First-principles data

Mg3CdTe4 [P-43m], Ir on Cd's site, an ordered alloy; HSE; emission bandwidth at 300 K for hole capture by a center of charge -1 0.32 eV
tetragonal SiO2 (silicon dioxide) [P41212, #92], low-cristobalite structure, pulled along [001], all other stress components zero; r²SCAN (remark: this method missed its lab check; in r2SCAN an instability sets in before the peak); theoretical strength as a fraction of the modulus of elasticity E 1.264
hydroxylated α-Al2O3(0001), with 15.3 bridging OH per nm², band of the O-H stretch of hydrogen-bonded OH bonded to two Al and Hf (the higher in wavenumber of 2 such; one mode per cell) at the reacting site after the step O-H* + Hf(OMe)4 → O-Hf(OMe)3* + MeOH, 1.4 nm² cell; r²SCAN+rVV10 (remark: such values missed their lab check in r2SCAN+rVV10; the product may have lower forms; rough for a hydrogen-bonded group); anharmonic frequency (Morse estimate) 3523 cm^-1
Ti at the Σ3 (112)[1-10] symmetric tilt grain boundary in fcc Rh, substituting for Rh, 5.65 solute atoms per nm²; r²SCAN; nearest-neighbor Ti-Rh distance (shortest) 2.61 angstrom; min. Ti-Ti interatomic distance, d_min 2.69 angstrom; QTAIM (Bader) atomic charge of the Ti solute 1.44 e; expansion normal to the boundary relative to the clean boundary 0.03 angstrom
wurtzite AlN with Ca on 16.7% of the cation sites and Ti on 16.7% of the cation sites, (0001) film at +2% biaxial strain, one quasi-random Al32Ca8Ti8N48 cell, uniform polarization reversal through the layered hexagonal structure; r²SCAN+rVV10 (remark: not checked against measurements); energy barrier to polarisation reversal, ΔE_b 213.5 meV per formula unit; energy difference between the reversed and initial states at fixed dopant positions -5.4 meV per formula unit; P_sp (half the switching charge along c) 108.5 μC/cm²
rearranged form of bare monoclinic HfO2(001), then modified (O replaced by 2 F: 2.8 per nm²), recoil ejection of HfF from the surface, kick along the outward normal to the group HfF as a whole with ligands that it shared with its neighbours, which has 4 Hf-O, 1 Hf-F and 1 F-Hf bonds to the surface and whose Hf lies 1.21 Å below the highest atom, 1.06 nm² cell at 0 K, one trajectory after a recoil of 21.16 eV, the departing fragment being the kicked atoms with any ligands that hung on them, less any that have broken away; r²SCAN molecular dynamics; kinetic energy of the leaving fragment in the normal direction, t = 13.07 fs 18.91 eV; kinetic energy of the leaving fragment in the normal direction, t = 23.72 fs 16.35 eV; kinetic energy of the leaving fragment in the normal direction, t = 37.65 fs 13.08 eV; kinetic energy of the leaving fragment in the normal direction, t = 52.64 fs 9.84 eV; kinetic energy of the leaving fragment in the normal direction, t = 69.54 fs 7.15 eV; kinetic energy of the leaving fragment in the normal direction, t = 90.71 fs 4.66 eV
initially unpassivated 4H-SiC(11-20) with 3.7 nm⁻² adsorbed I, lateral cell area of 1.07 nm²; RPBE//r²SCAN+rVV10 (remark: r2SCAN+rVV10 missed its lab check on level shifts); shift of the vacuum level from the unmodified surface, relative to the potential deep in the slab -0.22 eV
w-aluminum nitride, N-site C adjacent to Al-site B, net charge 0, C1 with pseudo-Cs symmetry; PBEsol at r²SCAN's lattice; d(B–C) at the defect 1.645 angstrom
reaction Ru(chd)(CO)3* → Ru(chd)(CO)2* + CO* on Ru(10-15) precovered with 11.8 H per nm², 1.69 nm² cell, chd: 1,3-cyclohexadiene; optB88-vdW//rev-vdW-DF2 (remark: the same calculation in rev-vdW-DF2 missed its lab check on clean surfaces' barriers; an adsorbed state may be short-lived; no saddle, as the path falls straight to the products; the top lies below the separated reactants or products); top of the proposed energy profile, referenced to the adsorbed reactant -0.11 eV
adsorbate-free Al(111) surface, ordered monolayer of the phosphonic acid C10H6F17O3P (R-PO(OH)2 → RPO3H* + ½ H2, R = 1H,1H,2H,2H-perfluorodecyl), coverage 2.42 molecules nm⁻², 1 per surface cell; optB88-vdW on rev-vdW-DF2 geometries (remark: not checked against measurements; noisy by about 0.05 eV); work function of the bare surface 4.23 eV
regular Si-Si bond with added H and OH near the interface of SiO2 on Si0.5Ge0.5(001) strained to Si, 1.6 Å from interface 1 on the Si0.5Ge0.5 side; HISS (remark: one site in one model; one charge is only metastable; a lower structure may be missing; its depth differs with its charge; the same calculation in HSE06 missed its lab check); energy of the +2/0 transition level relative to the valence-band edge of Si0.5Ge0.5 -0.44 eV
Ga2O3 in the amorphous phase, Ga atom (bonded to 5 O at 1.86 to 2.15 Å), quenched sample no. 6, free of defects; LAK on r²SCAN geometries (remark: such values missed their lab check; a learned potential made the glass); quadrupole interaction constant C_Q of the ⁷¹Ga nucleus -20.9 MHz